| Compound | Symmetry | System | Functional | Remark | Result |
|---|---|---|---|---|---|
| wurtzite ZnO | P63mc | N on O's site, neutral, 1 unpaired electron, 1e20 defects/cm³ | PBEsol (partly with r2SCAN force constants) + T-matrix and Boltzmann transport | the same calculation in r2SCAN missed its lab check; leaves out scattering by the defect's spin or reorientation; the change in the bonds probably reaches beyond the atoms calculated; sensitive to a small gap between the defect's levels | mean phonon-defect scattering rate from the mass change alone (1.5 THz) 0.00077 ns⁻¹; mean phonon-defect scattering rate from the mass change alone (2 THz) 0.0024 ns⁻¹; mean phonon-defect scattering rate from the mass change alone (3 THz) 0.019 ns⁻¹; mean phonon-defect scattering rate from the mass change alone (4 THz) 0.015 ns⁻¹ |
| ZnInGaO4 | R3m | Ce on In's site, ordered model, charge +1, no free-carrier scattering, 1e20 defects/cm³ | PBEsol (partly with r2SCAN force constants) + T-matrix and Boltzmann transport | the same calculation in r2SCAN missed its lab check on dopants that give free carriers; the real, disordered material conducts heat much less well | mean phonon-defect scattering rate from the mass change alone (0.5 THz) 0.00086 ns⁻¹; mean phonon-defect scattering rate from the mass change alone (1 THz) 0.015 ns⁻¹; mean phonon-defect scattering rate from the mass change alone (1.5 THz) 0.087 ns⁻¹; mean phonon-defect scattering rate from the mass change alone (2 THz) 0.41 ns⁻¹; mean phonon-defect scattering rate from the mass change alone (3 THz) 3.7 ns⁻¹; mean phonon-defect scattering rate from the mass change alone (4 THz) 5.6 ns⁻¹ |